DFT results

Ba1 Ca2 O1 Sb2 Sr1 (#107) by HSE06 -> theoretical direct gap Eg,dir 1.240 eV
FeSi-type RuSi (#198), +0.5% uniaxial strain along [110] by HSE06 -> mean atomic volume 13 A^3/atom
Ag1 Cd1 (#141) by PBEsol -> ρλ along the c-axis 10.16 10⁻¹⁶ Ω m²
Mo1 N1 Zr1 (#129), +0.5% uniaxial strain along [110] by PBEsol -> mean atomic volume 13 A^3/atom
B2 Ba1 C1 Pt2 (#139) by PBEsol -> bulk modulus B 172 GPa
C1 Hf1 In1 Ti1 V1 (#47) by PBEsol -> mean atomic volume 15 A^3/atom
NbNO (I41md) by RPA@r2SCAN -> E_form -1.7 eV atom⁻¹
As2 Sn1 Y1 (#123) by LDA (remark: doubtful: the cell and its end members may not have kept one structure) -> ΔH_mix relative to SnAs (Fm-3m) and YAs (Fm-3m) 108.3 meV atom⁻¹
ScPd4ZnGa2 (P4/mmm) by r2SCAN+D3(BJ)-ATM -> mean atomic volume 15 A^3/atom
Au1 Ni2 Pt3 (#123), at 5 GPa by HISS -> theoretical Eg 0.0 eV
Ge1 Mg1 O8 P2 (#12) by HSE06 -> theoretical Eg 5.6 eV
Ga1 In2 N4 Y1 (#25) by LDA -> mean atomic volume 15 A^3/atom